Computed values

Compound & System & Theory & Remark & Result \\
\hline
gas-phase ligand exchange Al(CH3)2Cl + Si(CH3)3(N(CH3)2) → Al(N(CH3)2)(CH3)2 + SiCl(CH3)3 & - & ωB97M-V//ωB97X-D3(BJ) & not checked against measurements & activation enthalpy at 298 K (from separated reactants, singlet path) 27.0 kJ/mol \\
gas-phase silylation MoO2(acac)2 + SiH2Cl2 → MoO2(SiHCl2)(acac) + Hacac & Hacac: acetylacetone (enol), acac: acetylacetonate & ωB97M-V//ωB97X-D3(BJ) & not checked against measurements & activation enthalpy at 298 K (from separated reactants, singlet path) 191.8 kJ/mol \\
gas-phase abstraction Ru(acac)3 + H → Ru(CH3C(O)CHC(CH2)O)(acac)2 + H2 & acac: acetylacetonate & PBE0-D3(BJ)//ωB97X-D3(BJ) & the same calculation in ωB97M-V missed its lab check on activation energies & activation enthalpy at 298 K (from separated reactants, triplet path) 12.3 kJ/mol \\
gas-phase insertion reaction of SiCl$_2$ with Si(CH$_3$)$_4$ giving CH$_3$Si(CH$_3$)$_2$SiCl$_2$CH$_3$ & - & r2SCAN-D4//ωB97X-D3(BJ) & the same calculation in ωB97M-V missed its lab check on activation energies & activation enthalpy at 298 K (from separated reactants, singlet path) 84.8 kJ/mol \\
gas-phase reaction MoH2Cp2 + C6H5OH → MoH2(OC6H5)Cp + CpH & second reactant: a molecular model of a phenolic hydroxyl; surface modeled: an oxidised carbon mask, or a resist & PW6B95-D3(BJ)//ωB97X-D3(BJ) & not checked against measurements; part of the path wasn't followed, so the barrier may be higher & activation enthalpy at 298 K (from separated reactants, singlet path) 167.0 kJ/mol \\
ligand redistribution SiCl(CH$_2$CH$_3$)$_2$(CH$_3$)(g) + Zn(C$_2$H$_5$)$_2$(g) → SiCl(CH$_2$CH$_3$)$_3$(g) + Zn(C$_2$H$_5$)(CH$_3$)(g) & - & ωB97M-V//ωB97X-D3(BJ) & not checked against measurements; a lower saddle may exist & activation enthalpy at 298 K (from separated reactants, singlet path) 170.4 kJ/mol \\
gas-phase reaction Al(CH$_3$)$_2$Cl + CH$_3$SH → Al(CH$_3$S)(CH$_3$)Cl + CH$_4$ & - & CCSD(T)//ωB97X-D3(BJ) & the same calculation in ωB97M-V missed its lab check on activation energies & activation enthalpy at 298 K (from separated reactants, singlet path) 22.5 kJ/mol \\
gas-phase protolysis MnCp2 + HBr → MnCpBr + CpH & - & PW6B95-D3(BJ)//ωB97X-D3(BJ) & the same calculation in ωB97M-V missed its lab check on activation energies; a ground state's spin is unsure & activation enthalpy at 298 K (from separated reactants, sextet path) 5.7 kJ/mol \\